[ωB97M-V//ωB97X-D3(BJ)] the gas-phase dissociation AuCl2⁺ → AuCl⁺ + Cl (remark: not checked against measurements; a ground state's spin is unsure): dissociation energy (T = 0 K) = 1.80 eV
[ωB97M-V//ωB97X-D3(BJ)] gas-phase dissociation CF3OCF3⁺ → CF3O⁺ (much stretched) + CF3, parent molecule: bis(trifluoromethyl) ether (remark: not checked against measurements; DFT may falsely share the charge between the ion's pieces): dissociation energy (T = 0 K) = 4.42 eV
[ωB97M-V//ωB97X-D3(BJ)] gas-phase dissociation SiCl2(SMe2)⁺ → SiCl(SMe2)⁺ + Cl (remark: not checked against measurements): dissociation energy (T = 0 K) = 2.76 eV
[ωB97M-V//ωB97X-D3(BJ)] gas-phase dissociation VCl3(OEt)⁺ → VCl3 + OEt⁺ (rearranged) (remark: not checked against measurements): dissociation energy (T = 0 K) = 0.63 eV
[ωB97M-V//ωB97X-D3(BJ)] gas-phase Mo-atom loss from the Mo(C6H6)⁺ cation to form C6H6⁺ (remark: not checked against measurements): dissociation energy (T = 0 K) = 4.37 eV
[ωB97M-V//ωB97X-D3(BJ)] gas-phase reaction AlBr3⁻ → AlBr2⁻ + Br (remark: not checked against measurements): dissociation energy (T = 0 K) = 3.03 eV
[ωB97M-V//ωB97X-D3(BJ)] RhCl(CO)2⁺ → CO⁺ + RhCl(CO) (gas phase) (remark: not checked against measurements; a ground state's spin is unsure): dissociation energy (T = 0 K) = 6.67 eV
[ωB97M-V//ωB97X-D3(BJ)] gas-phase dissociation InHMe2⁻ → InHMe + CH3⁻ (remark: not checked against measurements): dissociation energy (T = 0 K) = 2.98 eV
[ωB97M-V//ωB97X-D3(BJ)] the gas-phase dissociation FeH(CO)4⁻ → Fe(CO)4 + H⁻ (remark: not checked against measurements; the double hybrid and the other functionals disagree; a ground state's spin is unsure): dissociation energy (T = 0 K) = 4.04 eV
[ωB97M-V//ωB97X-D3(BJ)] fragmentation pathway [AsFCl]⁺ → AsF + [Cl]⁺ (gas phase) (remark: not checked against measurements): dissociation energy (T = 0 K) = 7.53 eV
[ωB97M-V//ωB97X-D3(BJ)] gas-phase cleavage of the parent ion CF2I⁺ into the fragment ion CFI⁺ and atomic F (remark: not checked against measurements): dissociation energy (T = 0 K) = 5.45 eV
[ωB97M-V//ωB97X-D3(BJ)] H⁻ formation from gas-phase MoO2HCl⁻ by neutral loss of MoO2Cl (remark: not checked against measurements): dissociation energy (T = 0 K) = 4.75 eV